Relaxed structures from a DFT study of interstitial Mg at the perfect screw dislocation in BN (F-43m)

They can include metastable forms and reference structures, such as a clean host or a free molecule. Learned potentials proposed many of the starting structures, and made any amorphous part.

The defect in the perfect supercell (B288MgN288, charge +1, net moment 1 μB), relaxed in r2SCAN:
577
Lattice="13.2641 -12.5055 0 13.2641 12.5055 0 0 0 10.2107" pbc="T T T"
B 14.749 -10.418 -0.001
N 14.739 -8.858 0
B 11.79 -8.335 -0.001
B 16.208 -8.341 0.002
N 11.785 -6.776 0
N 16.198 -6.779 0.004
B 13.255 -6.255 0.001
B 17.661 -6.265 0.008
N 13.25 -4.692 0.003
N 17.639 -4.699 0.017
B 10.311 -4.171 0
B 14.715 -4.171 0.006
B 19.078 -4.174 0.04
N 10.312 -2.608 0
N 14.711 -2.607 0.007
N 23.65 -2.606 0.026
B 2.974 -2.083 0
B 7.375 -2.087 -0.001
B 11.781 -2.087 0.002
B 16.171 -2.084 0.016
N 7.374 -0.523 -0.001
N 11.784 -0.523 0.001
N 16.191 -0.52 0.008
N 20.608 -0.516 0.015
N 25.09 -0.503 0.006
B 0.03 0.012 0.001
B 4.435 0 -0.001
B 8.844 -0.003 0
B 13.255 -0.001 0.003
B 17.661 0.005 0.014
B 22.102 -0.001 0.002
N 4.429 1.562 0
N 8.844 1.562 0
N 13.259 1.563 0.001
N 17.674 1.566 0.005
B 5.899 2.08 0.001
B 10.316 2.08 0.001
B 14.732 2.084 0.002
B 19.148 2.089 0.005
N 5.894 3.643 0.002
N 10.316 3.646 0
N 14.736 3.648 -0.001
N 19.155 3.647 0
B 7.365 4.159 0.004
B 11.792 4.162 0
B 16.21 4.168 -0.001
N 7.356 5.724 0.004
B 8.83 6.242 0.005
N 8.809 7.819 0.014
N 14.771 9.902 0.001
B 11.858 10.432 0.012
N 19.044 -2.604 0.065
B 20.516 -2.076 0.071
B 12.534 -10.418 1.273
N 12.527 -8.859 1.275
N 16.949 -8.859 1.277
B 9.577 -8.338 1.275
B 13.999 -8.338 1.276
N 9.576 -6.777 1.275
N 13.992 -6.777 1.278
N 18.412 -6.776 1.28
B 6.633 -6.255 1.274
B 11.048 -6.255 1.276
B 15.46 -6.256 1.281
B 19.881 -6.257 1.283
N 6.636 -4.693 1.274
N 11.046 -4.693 1.277
N 15.45 -4.693 1.285
N 19.87 -4.689 1.289
B 8.107 -4.171 1.275
B 12.515 -4.171 1.279
B 16.91 -4.17 1.293
B 21.346 -4.161 1.299
N 3.703 -2.606 1.274
N 8.108 -2.608 1.275
N 12.514 -2.607 1.279
N 16.898 -2.605 1.301
N 21.347 -2.602 1.289
B 5.173 -2.086 1.275
B 9.578 -2.087 1.276
B 13.98 -2.085 1.283
B 18.355 -2.081 1.311
B 22.838 -2.077 1.265
N 0.759 -0.518 1.275
N 5.17 -0.522 1.275
N 9.579 -0.523 1.276
N 13.988 -0.521 1.28
N 18.396 -0.515 1.292
N 22.845 -0.523 1.266
B 2.23 0.003 1.275
B 6.64 -0.002 1.276
B 11.05 -0.003 1.277
B 15.458 0.002 1.283
B 19.876 0.01 1.287
B 24.332 0.007 1.272
N 2.221 1.564 1.275
N 6.637 1.562 1.277
N 11.052 1.562 1.276
N 15.466 1.565 1.279
N 19.886 1.567 1.281
N 24.321 1.564 1.273
B 3.692 2.084 1.276
B 8.108 2.08 1.277
B 12.524 2.081 1.277
B 16.939 2.087 1.28
B 21.364 2.086 1.274
N 8.106 3.646 1.278
N 12.527 3.647 1.275
N 16.945 3.648 1.276
N 21.367 3.645 1.274
B 5.155 4.164 1.279
B 9.578 4.164 1.276
B 14.002 4.167 1.275
B 18.419 4.169 1.276
N 9.576 5.733 1.274
N 14.005 5.731 1.273
N 18.423 5.73 1.274
B 11.054 6.25 1.271
B 15.482 6.251 1.273
N 11.053 7.817 1.264
N 15.487 7.815 1.273
B 12.545 8.339 1.271
B 16.963 8.336 1.274
N 12.569 9.902 1.281
B 14.037 10.425 1.278
N 13.271 -10.942 2.549
N 23.584 -2.603 2.536
B 2.972 -2.084 2.549
N 2.964 -0.52 2.55
N 25.065 -0.52 2.546
B 0.017 0.003 2.547
B 22.101 0.005 2.545
N 22.104 1.562 2.548
B 23.581 2.086 2.548
B 11.791 4.165 2.55
N 11.791 5.732 2.547
N 16.215 5.731 2.55
B 13.27 6.25 2.547
N 13.273 7.815 2.545
N 17.695 7.814 2.549
B 10.316 8.339 2.541
B 14.755 8.337 2.547
N 14.764 9.901 2.549
B 11.81 10.426 2.541
B 14.746 -10.42 2.55
N 10.315 -8.861 2.55
N 14.739 -8.859 2.552
B 11.789 -8.338 2.551
B 16.21 -8.338 2.554
N 7.368 -6.777 2.551
N 11.785 -6.777 2.553
N 16.204 -6.775 2.555
B 8.84 -6.255 2.551
B 13.255 -6.255 2.554
B 17.673 -6.254 2.557
N 8.841 -4.693 2.552
N 13.25 -4.692 2.556
N 17.666 -4.689 2.561
B 5.903 -4.171 2.55
B 10.311 -4.171 2.553
B 14.716 -4.17 2.559
B 19.135 -4.165 2.564
N 5.906 -2.607 2.55
N 10.311 -2.608 2.553
N 14.712 -2.606 2.562
N 19.134 -2.602 2.569
B 7.375 -2.087 2.551
B 11.779 -2.086 2.555
B 16.177 -2.083 2.566
B 20.615 -2.078 2.559
N 7.375 -0.523 2.552
N 11.784 -0.522 2.554
N 16.193 -0.518 2.561
N 20.623 -0.517 2.557
B 4.435 0 2.551
B 8.845 -0.003 2.553
B 13.254 -0.001 2.555
B 17.666 0.007 2.561
N 4.429 1.563 2.552
N 8.845 1.562 2.553
N 13.259 1.563 2.553
N 17.675 1.567 2.557
B 5.9 2.082 2.553
B 10.316 2.081 2.552
B 14.731 2.084 2.554
B 19.15 2.089 2.555
N 5.896 3.647 2.554
N 10.317 3.647 2.551
N 14.736 3.648 2.551
N 19.155 3.648 2.553
B 7.367 4.165 2.554
B 16.21 4.168 2.552
B 20.63 4.168 2.551
N 7.364 5.733 2.555
B 8.837 6.25 2.551
B 17.69 6.251 2.55
N 8.836 7.818 2.553
B 12.534 -10.419 3.825
N 12.527 -8.859 3.827
N 16.95 -8.858 3.829
B 9.577 -8.338 3.826
B 14.001 -8.337 3.828
N 9.576 -6.778 3.828
N 13.995 -6.776 3.83
N 18.417 -6.773 3.832
B 6.633 -6.255 3.827
B 11.048 -6.255 3.828
B 15.465 -6.254 3.831
B 19.888 -6.255 3.831
N 6.636 -4.693 3.827
N 11.046 -4.693 3.829
N 15.459 -4.691 3.833
N 19.886 -4.687 3.834
B 8.107 -4.171 3.828
B 12.514 -4.17 3.831
B 16.927 -4.167 3.834
B 21.36 -4.168 3.818
N 3.706 -2.606 3.823
N 8.108 -2.608 3.828
N 12.513 -2.607 3.831
N 16.925 -2.604 3.836
N 21.364 -2.602 3.826
B 5.174 -2.085 3.825
B 9.578 -2.087 3.829
B 13.979 -2.085 3.833
B 18.397 -2.08 3.835
B 22.847 -2.076 3.794
N 0.755 -0.519 3.821
N 5.171 -0.521 3.826
N 9.579 -0.523 3.829
N 13.988 -0.52 3.832
N 18.408 -0.517 3.835
N 22.846 -0.519 3.818
B 2.23 0.003 3.824
B 6.64 -0.002 3.828
B 11.049 -0.003 3.83
B 15.459 0.003 3.833
B 19.882 0.007 3.829
B 24.329 0.005 3.818
N 2.22 1.565 3.826
N 6.638 1.563 3.828
N 11.052 1.562 3.829
N 15.466 1.565 3.831
N 19.889 1.565 3.83
N 24.321 1.563 3.824
B 3.693 2.085 3.828
B 8.108 2.081 3.829
B 12.524 2.081 3.828
B 16.939 2.088 3.831
B 21.365 2.088 3.824
N 8.107 3.647 3.829
N 12.527 3.646 3.826
N 16.945 3.649 3.829
N 21.367 3.645 3.827
B 5.158 4.167 3.83
B 9.58 4.162 3.826
B 14.002 4.166 3.826
B 18.419 4.169 3.829
N 9.581 5.729 3.824
N 14.006 5.73 3.823
N 18.423 5.73 3.827
B 11.057 6.247 3.82
B 15.483 6.251 3.824
N 11.06 7.817 3.818
N 15.489 7.814 3.821
B 12.545 8.337 3.816
B 16.964 8.336 3.823
N 12.552 9.902 3.812
B 14.032 10.424 3.817
N 13.275 -10.939 5.1
B 14.749 -10.418 5.102
N 10.316 -8.86 5.102
N 14.74 -8.857 5.104
B 11.79 -8.336 5.103
B 16.212 -8.337 5.105
N 7.368 -6.778 5.104
N 11.785 -6.776 5.104
N 16.206 -6.774 5.107
B 8.84 -6.256 5.104
B 13.256 -6.254 5.105
B 17.675 -6.255 5.107
N 8.841 -4.694 5.104
N 13.252 -4.692 5.106
N 17.669 -4.69 5.109
B 5.903 -4.171 5.103
B 10.311 -4.171 5.105
B 14.719 -4.17 5.106
B 19.134 -4.168 5.102
N 5.905 -2.607 5.103
N 10.311 -2.608 5.106
N 14.716 -2.606 5.106
N 19.136 -2.603 5.11
N 23.618 -2.6 5.062
B 2.977 -2.083 5.095
B 7.375 -2.087 5.104
B 11.78 -2.086 5.107
B 16.18 -2.083 5.105
B 20.607 -2.071 5.086
N 2.968 -0.519 5.099
N 7.375 -0.523 5.104
N 11.784 -0.522 5.107
N 16.195 -0.519 5.108
N 20.626 -0.517 5.108
N 25.077 -0.516 5.093
B 0.027 0.008 5.096
B 4.437 0.001 5.102
B 8.845 -0.003 5.105
B 13.254 -0.001 5.107
B 17.666 0.005 5.107
B 22.102 0.016 5.086
N 4.431 1.564 5.103
N 8.845 1.562 5.105
N 13.259 1.563 5.106
N 17.676 1.565 5.107
N 22.105 1.564 5.1
B 5.901 2.082 5.104
B 10.317 2.079 5.104
B 14.732 2.084 5.106
B 19.15 2.086 5.106
B 23.584 2.089 5.099
N 5.897 3.647 5.106
N 10.318 3.644 5.103
N 14.736 3.648 5.104
N 19.156 3.646 5.105
B 7.368 4.163 5.105
B 11.793 4.159 5.1
B 16.21 4.168 5.104
B 20.63 4.167 5.104
N 7.367 5.73 5.107
N 11.798 5.725 5.095
N 16.215 5.731 5.102
B 8.844 6.236 5.096
B 13.277 6.247 5.096
B 17.69 6.251 5.103
N 8.845 7.808 5.088
N 13.288 7.814 5.089
N 17.694 7.814 5.101
B 10.33 8.331 5.083
B 14.765 8.337 5.093
N 14.776 9.902 5.088
B 11.847 10.432 5.077
B 22.946 -2.001 6.246
B 21.334 -4.22 6.317
N 21.347 -2.604 6.332
N 12.611 9.908 6.343
B 12.542 -10.412 6.377
N 12.53 -8.856 6.379
N 16.951 -8.858 6.381
B 9.577 -8.338 6.379
B 14.002 -8.335 6.38
N 9.576 -6.778 6.38
N 13.995 -6.775 6.381
N 18.414 -6.778 6.384
B 6.633 -6.255 6.38
B 11.048 -6.255 6.38
B 15.463 -6.255 6.382
N 6.635 -4.693 6.38
N 11.047 -4.693 6.381
N 15.456 -4.692 6.383
N 19.874 -4.696 6.383
B 8.107 -4.171 6.38
B 12.516 -4.17 6.382
B 16.918 -4.171 6.38
N 3.704 -2.605 6.376
N 8.108 -2.608 6.381
N 12.515 -2.607 6.383
N 16.906 -2.606 6.376
B 5.173 -2.085 6.378
B 9.578 -2.087 6.382
B 13.982 -2.085 6.383
B 18.357 -2.081 6.37
N 0.772 -0.512 6.37
N 5.17 -0.521 6.379
N 9.579 -0.523 6.382
N 13.99 -0.521 6.384
N 18.4 -0.519 6.383
N 22.864 -0.505 6.362
B 2.237 0.006 6.375
B 6.64 -0.002 6.38
B 11.05 -0.003 6.382
B 15.46 0.001 6.384
B 19.873 0.005 6.381
B 24.361 0.025 6.369
N 2.225 1.568 6.378
N 6.637 1.562 6.381
N 11.052 1.562 6.382
N 15.467 1.564 6.383
N 19.889 1.56 6.384
N 24.329 1.57 6.375
B 3.694 2.085 6.38
B 8.108 2.079 6.381
B 12.524 2.081 6.381
B 16.94 2.086 6.383
B 21.365 2.083 6.379
N 8.107 3.645 6.382
N 12.527 3.645 6.38
N 16.945 3.647 6.382
N 21.367 3.642 6.38
B 5.156 4.163 6.382
B 9.582 4.157 6.379
B 14.002 4.165 6.379
B 18.42 4.168 6.381
N 9.585 5.724 6.376
N 14.006 5.731 6.377
N 18.423 5.729 6.38
B 6.618 6.238 6.383
B 11.071 6.225 6.366
B 15.484 6.252 6.377
N 11.099 7.8 6.351
N 15.49 7.816 6.375
B 12.587 8.338 6.358
B 16.964 8.337 6.377
B 14.063 10.428 6.357
N 19.035 -2.61 7.648
N 25.118 -0.485 7.637
B 0.047 0.026 7.648
N 8.841 7.766 7.638
N 13.288 7.817 7.648
B 10.479 8.249 7.626
N 14.775 9.904 7.649
N 10.569 9.953 7.594
B 11.955 10.461 7.624
N 13.287 -10.927 7.653
B 14.754 -10.413 7.655
N 10.315 -8.86 7.654
N 14.742 -8.855 7.657
B 11.791 -8.335 7.656
B 16.21 -8.339 7.658
N 7.368 -6.778 7.656
N 11.785 -6.776 7.657
N 16.2 -6.778 7.659
B 8.84 -6.256 7.657
B 13.256 -6.254 7.658
B 17.664 -6.265 7.66
N 8.841 -4.694 7.657
N 13.252 -4.692 7.659
N 17.651 -4.699 7.66
B 5.902 -4.17 7.656
B 10.311 -4.171 7.658
B 14.718 -4.171 7.66
B 19.099 -4.186 7.662
N 5.905 -2.607 7.656
N 10.312 -2.608 7.658
N 14.715 -2.607 7.66
B 2.976 -2.082 7.653
B 7.375 -2.087 7.657
B 11.781 -2.086 7.659
B 16.176 -2.084 7.661
N 2.968 -0.518 7.654
N 7.374 -0.523 7.657
N 11.785 -0.523 7.659
N 16.194 -0.521 7.662
N 20.598 -0.524 7.678
B 4.436 0 7.656
B 8.844 -0.003 7.658
B 13.255 -0.001 7.66
B 17.663 0.003 7.664
B 22.108 -0.001 7.661
N 4.43 1.563 7.657
N 8.844 1.561 7.658
N 13.259 1.562 7.659
N 17.676 1.563 7.661
N 22.104 1.554 7.654
B 5.9 2.08 7.657
B 10.316 2.079 7.658
B 14.732 2.083 7.659
B 19.149 2.085 7.661
B 23.589 2.09 7.655
N 5.894 3.642 7.659
N 10.317 3.646 7.658
N 14.736 3.647 7.657
N 19.155 3.645 7.658
B 7.365 4.157 7.659
B 11.794 4.159 7.656
B 16.211 4.168 7.657
B 20.63 4.166 7.657
N 7.358 5.723 7.662
N 11.797 5.727 7.653
N 16.215 5.731 7.655
B 8.839 6.219 7.659
B 13.278 6.248 7.652
B 17.69 6.252 7.656
N 17.694 7.814 7.655
B 14.767 8.339 7.651
B 20.388 -2.034 7.755
Mg 22.183 -2.947 7.901
B 12.547 -10.403 8.931
N 12.533 -8.851 8.933
N 16.945 -8.864 8.935
B 9.577 -8.339 8.933
B 14.003 -8.333 8.934
N 9.576 -6.778 8.933
N 13.994 -6.774 8.935
N 18.396 -6.797 8.938
B 6.633 -6.255 8.932
B 11.048 -6.255 8.934
B 15.461 -6.256 8.937
N 6.635 -4.693 8.932
N 11.047 -4.693 8.934
N 15.452 -4.694 8.938
B 8.107 -4.171 8.933
B 12.515 -4.171 8.936
B 16.91 -4.174 8.944
N 3.703 -2.605 8.932
N 8.108 -2.608 8.933
N 12.515 -2.608 8.936
N 16.897 -2.608 8.948
B 5.172 -2.085 8.932
B 9.578 -2.087 8.934
B 13.981 -2.085 8.938
N 0.767 -0.513 8.931
N 5.17 -0.522 8.933
N 9.579 -0.523 8.935
N 13.989 -0.522 8.937
N 18.393 -0.52 8.948
N 22.89 -0.462 8.926
B 2.234 0.005 8.932
B 6.639 -0.002 8.934
B 11.05 -0.003 8.935
B 15.459 0.001 8.939
B 24.371 0.043 8.929
N 2.223 1.566 8.933
N 6.637 1.561 8.934
N 11.052 1.562 8.935
N 15.467 1.563 8.936
N 19.885 1.565 8.94
N 24.343 1.589 8.929
B 3.691 2.082 8.934
B 8.108 2.079 8.935
B 12.524 2.081 8.935
B 16.939 2.085 8.937
B 21.365 2.082 8.935
N 8.106 3.645 8.936
N 12.527 3.646 8.933
N 16.945 3.647 8.934
N 21.367 3.642 8.932
B 5.147 4.154 8.936
B 9.579 4.159 8.936
B 14.002 4.166 8.933
B 18.419 4.168 8.934
N 9.58 5.73 8.937
N 14.005 5.732 8.931
N 18.423 5.73 8.932
B 6.589 6.212 8.944
B 11.065 6.232 8.936
B 15.483 6.252 8.931
N 11.085 7.807 8.93
N 15.489 7.816 8.931
B 12.58 8.341 8.933
B 16.963 8.337 8.931
N 12.604 9.903 8.932
B 14.057 10.427 8.935
N 19.795 -4.753 8.958
N 20.967 -2.675 9.049
B 18.337 -2.083 8.972
B 23.402 -1.86 8.972
B 19.868 0.014 8.96
B 21.162 -4.218 9.09
N 13.279 -10.935 10.208
N 10.315 -8.859 10.209
N 7.368 -6.778 10.209
B 8.84 -6.256 10.209
N 8.841 -4.694 10.209
B 5.902 -4.17 10.209
N 5.905 -2.607 10.209
N 2.966 -0.519 10.209
N 22.105 1.56 10.207
B 23.586 2.089 10.208
B 20.63 4.167 10.209
N 11.794 5.729 10.208
N 16.214 5.731 10.208
B 13.274 6.25 10.208
B 17.689 6.252 10.208
N 13.282 7.816 10.208
N 17.693 7.814 10.208
B 10.318 8.344 10.205
B 14.761 8.338 10.209
